r2SCAN meta-GGA run on NiGe (space group Pnma), cleavage on the (001) plane, MnP-type structure, axes b < a < c, cut between atomic planes 1.00 Å apart, with Ge outermost on both sides finished: unrelaxed separation energy at an opening displacement of 0.15 Å = 0.110 J m⁻², unrelaxed separation energy at an opening displacement of 0.3 Å = 0.365 J m⁻², unrelaxed separation energy at an opening displacement of 0.45 Å = 0.689 J m⁻², unrelaxed separation energy at an opening displacement of 0.6 Å = 1.032 J m⁻², unrelaxed separation energy at an opening displacement of 0.8 Å = 1.473 J m⁻², unrelaxed separation energy at an opening displacement of 1.05 Å = 1.957 J m⁻²
RPBE run on stepped Rh(100) surface with a single Ta adatom at a close-packed step (remark: the same calculation in r2SCAN+rVV10 missed its lab check on metal adatoms) finished: E_ads at the step foot (vs. free atom, negative = bound) = -8.450 eV
ωB97M-V/SMD//B3LYP-D4 run on Si-Si bond breaking in Si(OH)₂-Si by HF₂⁻/NH₄⁺ in water, edge site, ten-atom Si cage with H termination, (100)-face cluster model, extra explicit H2O: 3, etchant: 1 mol/L, preassociated, mechanism: associative (remark: this method missed its lab check) finished: effective activation Gibbs energy at 25 °C (maximum rise above the lowest preceding minimum, reactants included) = 48.4 kJ/mol, log10 of the pseudo-first-order Eyring rate constant per bond in s⁻¹ at 25 °C and 1 mol/L preassociated etchant = 4.3
r2SCAN+rVV10 run on amorphous La₂Si₂O₇ network, reaction Si-O + HCl → Si-Cl + H-O of one molecule with one Si-O bond, attack at the Si of one SiO4 unit, 1.66 Å bond taken as typical, leaving O shared by 2 Si with a bridging angle of 118° (remark: this method missed its lab check on reaction energies; a learned potential made the glass; other bonds change too; the search is unsure in glasses with a metal; the molecule splits at another bond first) finished: reaction energy ΔE referenced to the isolated molecule and the bare glass, negative if favorable = 1.26 eV
ωB97M-V/C-PCM//B3LYP-D4 with no outer waters and a literature proton hydration energy run on reaction [Mg(C₆H₅O₇)(H₂O)₃]⁻(aq) ⇌ [Mg(C₆H₅O₇)(OH)(H₂O)₂]²⁻(aq) + H⁺(aq), ligand, in any protonation state: citrate (remark: the same calculation in ωB97M-V/SMD missed its lab check) finished: acid ionization constant (pK_a) at 25 °C = 14.8
r2SCAN+rVV10 run on Hf(NMe2)4 adsorbed on bare Ge(111), with adatoms and rest atoms (2×2), 0.60 intact molecules per nm² finished: net atoms-in-molecules (Bader) charge on the adsorbate = 0.14 e, adsorption-induced vacuum level shift = -1.20 eV
r2SCAN+rVV10 run on TaCl₅/Ta(110), clean surface, coverage 0.81 per nm², reacted: split into TaCl3 (on Ta) and 2 × Cl (on Ta), 2 Ta-Cl bonds opened (remark: this method missed its lab check; other products may be lower) finished: reactive adsorption energy from the gas (negative if exothermic) = -6.63 eV
HSE06 + one-dimensional multiphonon theory run on wurtzite gallium mononitride (space group P6₃mc), aluminum–vacancy complex (Al_Ga–V_N), spin-polarized, total moment 1 μB at charge state +2 and 0 μB at charge state +1 (remark: one charge is never the lowest (negative U); the pair isn't bound at some charges; such values missed their lab check badly, and real capture can be far faster) finished: hole trapping cross-section at 300 K, direct multiphonon mechanism, trap charge +1 before capture = 6.3e-20 cm², hole trapping cross-section at 150 K, direct multiphonon mechanism, trap charge +1 before capture = 7e-21 cm², hole trapping cross-section at 450 K, direct multiphonon mechanism, trap charge +1 before capture = 1.7e-19 cm², nonradiative hole capture coefficient at 300 K, direct multiphonon emission, for a centre initially in charge state +1 = 6.3e-13 cm³/s, thermal activation energy of σ_p near 300 K, hole capture by the defect in charge state +1 = 0.07 eV